DFT results

La2SO6 [C2/c], (001) surface, 8.1 Å film; PBE; ionization potential: 4.98 eV